Simulation summary

HgCdS (Hg fraction 0.0625)/InP heterojunction, (110) orientation, at the in-plane lattice constant of InP
functional: HSE06 + SOC
remark: this method failed a lab check: barrier for electrons
barrier height for electrons going from the first layer to the second layer: 0.249 eV

AlGaN (Al fraction 0.1875)/GaN heterojunction, (0001) orientation, at the in-plane lattice constant of Al0.0625Ga0.9375N
functional: HSE06 + SOC
barrier height for electrons going from the first layer to the second layer: -0.207 eV
computed band gap of the first layer: 3.585 eV
computed band gap of the second layer: 3.231 eV

AlAsSb (Sb fraction 0.5625)/InGaAs (In fraction 0.5625) heterojunction, (001) orientation, at the in-plane lattice constant of In0.6875Ga0.3125As
functional: HSE06 + SOC
barrier height for electrons going from the first layer to the second layer: -0.957 eV
barrier height for holes going from the first layer to the second layer: -0.055 eV
computed band gap of the first layer: 1.511 eV
computed band gap of the second layer: 0.499 eV

InGaAs (In fraction 0.5625)/InAsP (P fraction 0.4375) heterojunction, (001) orientation, at the in-plane lattice constant of InP
functional: HSE06 + SOC
barrier height for electrons going from the first layer to the second layer: 0.067 eV
barrier height for holes going from the first layer to the second layer: 0.098 eV
computed band gap of the first layer: 0.601 eV
computed band gap of the second layer: 0.767 eV

AlAsSb (Sb fraction 0.625)/InAlAs (In fraction 0.5625) heterojunction, (001) orientation, at the in-plane lattice constant of AlAs0.375Sb0.625
functional: HSE06 + SOC
barrier height for electrons going from the first layer to the second layer: -0.571 eV
barrier height for holes going from the first layer to the second layer: 0.236 eV
computed band gap of the first layer: 1.489 eV
computed band gap of the second layer: 1.154 eV

In0.75Ga0.25As/In0.875Al0.125P on InP(001)
functional: HSE06 + SOC
barrier height for electrons going from the first layer to the second layer: 0.595 eV
barrier height for holes going from the first layer to the second layer: 0.530 eV
computed band gap of the first layer: 0.448 eV
computed band gap of the second layer: 1.573 eV

MgS0.9375Se0.0625/Hg0.25Mg0.75S on GaAs(001)
functional: HSE06 + SOC
barrier height for electrons going from the first layer to the second layer: -0.992 eV
barrier height for holes going from the first layer to the second layer: -0.476 eV
computed band gap of the first layer: 4.348 eV
computed band gap of the second layer: 2.880 eV

BaZrO3/SrZrO3 heterojunction, (001) orientation, at the in-plane lattice constant of BaZrO3
functional: a dielectric-dependent hybrid + SOC
remark: this method failed a lab check: barrier for electrons
barrier height for electrons going from the first layer to the second layer: 0.424 eV

ZnSeTe (Te fraction 0.75)/MgSTe (Te fraction 0.625) heterojunction, (110) orientation, at the in-plane lattice constant of GaSb
functional: HSE06 + SOC
barrier height for electrons going from the first layer to the second layer: 0.375 eV
barrier height for holes going from the first layer to the second layer: 0.794 eV
computed band gap of the first layer: 1.607 eV
computed band gap of the second layer: 2.776 eV

InGaAs (In fraction 0.25)/InAlAs (In fraction 0.6875) heterojunction, (001) orientation, at the in-plane lattice constant of InP
functional: HSE06 + SOC
barrier height for electrons going from the first layer to the second layer: 0.205 eV
barrier height for holes going from the first layer to the second layer: 0.190 eV
computed band gap of the first layer: 0.609 eV
computed band gap of the second layer: 1.003 eV

Si0.34375Ge0.5625Sn0.09375/SiGe (Ge fraction 0.4375) heterojunction, (001) orientation, at the in-plane lattice constant of Ge
functional: HSE06 + SOC
barrier height for electrons going from the first layer to the second layer: -0.375 eV
barrier height for holes going from the first layer to the second layer: 0.172 eV
computed band gap of the first layer: 0.843 eV
computed band gap of the second layer: 0.640 eV

Ge/GaAs0.375P0.4375Sb0.1875 heterojunction, (110) orientation, at the in-plane lattice constant of Ge
functional: HSE06 + SOC
remark: this method failed a lab check: barrier for electrons
barrier height for electrons going from the first layer to the second layer: 0.242 eV

AlAsSb (Sb fraction 0.5)/InGaAs (In fraction 0.5) heterojunction, (001) orientation, at the in-plane lattice constant of AlAs0.5Sb0.5
functional: HSE06 + SOC
barrier height for electrons going from the first layer to the second layer: -0.871 eV
barrier height for holes going from the first layer to the second layer: -0.100 eV
computed band gap of the first layer: 1.565 eV
computed band gap of the second layer: 0.595 eV

AlGaSb (Al fraction 0.375)/MgS0.1875Se0.3125Te0.5 heterojunction, (110) orientation, at the in-plane lattice constant of Al0.375Ga0.625Sb
functional: HSE06 + SOC
remark: this method failed a lab check: barrier for electrons
barrier height for electrons going from the first layer to the second layer: 0.061 eV

GaN/AlGaN (Al fraction 0.5625) heterojunction, (10−10) orientation, at the in-plane lattice constant of GaN
functional: HSE06 + SOC
barrier height for electrons going from the first layer to the second layer: 0.554 eV
computed band gap of the first layer: 3.222 eV
computed band gap of the second layer: 4.117 eV

SiGe (Ge fraction 0.125)/SiGe (Ge fraction 0.34375) heterojunction, (001) orientation, at the in-plane lattice constant of Si
functional: HSE06 + SOC
barrier height for electrons going from the first layer to the second layer: 0.080 eV
barrier height for holes going from the first layer to the second layer: -0.227 eV
computed band gap of the first layer: 1.022 eV
computed band gap of the second layer: 0.875 eV